cubic Cu$_{6}$Ag$_{6}$Sb$_{4}$SeS$_{12}$ in I$\bar{4}$3m / r²SCAN / NN Cu–S separation 2.30 angstrom / NN Ag–S separation 2.46 angstrom / NN Sb–S separation 2.47 angstrom / NN Ag–Se separation 2.58 angstrom
orthorhombic FeI$_{2}$Br in Imm2 / r2SCAN+U+rVV10 / NN Fe–Br separation 2.31 angstrom / NN Fe–I separation 2.75 angstrom
hexagonal Au$_{2}$Ca in P6$_{3}$/mmc / r²SCAN / smallest gold–gold separation d$_{min}$ 2.73 angstrom / NN Ca–Au separation 3.14 angstrom
tetragonal CmOI in P4/nmm / r2SCAN+rVV10 / Cm–O nearest-neighbor distance 2.32 angstrom / Cm–I nearest-neighbor distance 3.39 angstrom
orthorhombic Sn$_{2}$In$_{3}$ in Immm / r²SCAN / smallest indium–indium separation d$_{min}$ 3.13 angstrom / NN In–Sn separation 3.20 angstrom
Sr4Pd3In in Pmm2 / r²SCAN / NN Pd–In separation 2.71 angstrom / smallest palladium–palladium separation d$_{min}$ 2.81 angstrom / NN Sr–Pd separation 3.14 angstrom
rhombohedral CaBaAsCl in R3m / r2SCAN+rVV10 / NN Ca–As separation 2.93 angstrom / NN Ba–As separation 3.17 angstrom / NN Ca–Cl separation 3.19 angstrom
monoclinic IrLi$_{3}$K$_{2}$O$_{6}$ in C2/m / r²SCAN / NN Ir–O separation 1.91 angstrom / NN Li–O separation 1.92 angstrom / NN K–O separation 2.63 angstrom
tetragonal Zn$_{2}$Rh$_{2}$CaB in P4/mmm / r²SCAN / NN Rh–B separation 2.06 angstrom / smallest zinc–zinc separation d$_{min}$ 2.48 angstrom / NN Ca–B separation 2.79 angstrom
tetragonal La$_{2}$CaP$_{2}$ in P4/mbm / r2SCAN+rVV10 / NN La–P separation 2.98 angstrom / NN Ca–P separation 2.99 angstrom
orthorhombic RuMg$_{4}$La in Pmma / r²SCAN / NN La–Ru separation 2.38 angstrom / NN Mg–Ru separation 2.75 angstrom / smallest magnesium–magnesium separation d$_{min}$ 2.90 angstrom
hexagonal Zn$_{6}$Pd$_{4}$Sr in P$\bar{6}$m2 / r²SCAN / NN Pd–Zn separation 2.55 angstrom / NN Sr–Pd separation 3.27 angstrom
tetragonal IrTiCrO$_{6}$ in P4$_{2}$nm / r2SCAN+U / NN Cr–O separation 1.94 angstrom / NN Ir–O separation 1.94 angstrom / NN Ti–O separation 1.94 angstrom
orthorhombic Sb$_{7}$O$_{6}$F$_{9}$ in Aem2 / r2SCAN+rVV10 / NN Sb–F separation 1.94 angstrom / NN Sb–O separation 1.98 angstrom
trigonal Ca$_{2}$SrTe$_{3}$ in P$\bar{3}$m1 / r2SCAN+rVV10 / NN Ca–Te separation 3.19 angstrom / NN Sr–Te separation 3.30 angstrom
monoclinic AuPd$_{6}$As in C2/m / r²SCAN / NN Pd–As separation 2.42 angstrom / NN Pd–Au separation 2.62 angstrom